A neutral Zr-on-Al antisite in Zr2AlC MAX phase in P63/mmc (32-atom cell, from the pure elements) was studied in LAK (remark: doubtful: it includes the strain energy of another functional's geometry), where its defect formation energy equals 1.15 eV.
A neutral zirconium-on-titanium antisite in Sr3ZrTi2O9 in P-3m1 (30-atom supercell, elemental reference states) was studied in MACE-MPA-0 (machine-learned potential), where its defect formation energy equals 0.01 eV.
Within MACE-MPA-0 (machine-learned potential), a neutral oxygen interstitial in Zn3InAlO6 in R3m (33-atom supercell, elemental reference states) is found to have a defect formation energy of 1.53 eV.
Within GGA-PBE, a neutral vacant platinum site (site 3 of 3) in Pt3PdSi2 in C222 (24-atom supercell, elemental reference states) is found to have a defect formation energy of 1.94 eV.